compound; space group; case; method; remark; result
SrRa2Po3(10-10) slab; P-3m1, trigonal; film thickness 4.4 Å; r²SCAN; -; ionization energy 4.35 eV
HfZr4TiSi4; P4/m; neutral B interstitial, 30-atom cell; PBEsol; -; electronic DOS in a window of about ±0.4 eV centered on the Fermi energy 0.652 states/eV per atom
ordered Zr2Ge0.5Si0.5(101) slab; P4/mcc, tetragonal; film thickness 4.1 Å; r2SCAN+SOC; -; electronic DOS in a window of about ±0.2 eV centered on the Fermi energy 0.962 states/eV per atom
Mo2SSeTe2; Cm, monoclinic; ultrathin sheet, thickness of 3 layers; SCAN+rVV10; doubtful; EA 4.29 eV
LaSn; Cmcm; (001) surface, 11.0 Å film; r2SCAN+SOC; -; vacuum work function 3.13 eV
Sn5GaFe10; Immm, orthorhombic; -; r²SCAN; doubtful: it includes the strain energy of another functional's geometry; formation enthalpy 0.25 eV/atom
2H-tungsten diselenide; -; cobalt substituting for tungsten, substitution level 1/8; PBEsol+SOC; -; "net magnetic moment of the simulation cell (spin only) 1.027 μ_B; highest spin magnetic moment among all atomic sites 0.730 μ_B; largest orbital moment magnitude on any atom 0.017 μ_B"
In3CuIr2Mg3(10-10) slab; P-62m, hexagonal; film thickness 6.6 Å; HSE06; doubtful; vacuum work function 4.06 eV
FeLa2MgSe3S3; R3, rhombohedral; -; HSE06; -; magnetic moment 0.06 μ_B/atom
Sn7MgO8; Amm2, orthorhombic; ultrathin sheet, 1-layer-thick film; r2SCAN+D3(BJ); doubtful; ionization energy 5.35 eV
Ga2IrZr5; I4/mmm, tetragonal; -; optB88-vdW; -; electronic DOS in a window of about ±0.4 eV centered on the Fermi energy 0.906 states/eV per atom
NiPo; P63/mmc; neutral Po vacancy, 32-atom cell, Ni-rich; PBEsol; -; ΔE_f 1.81 eV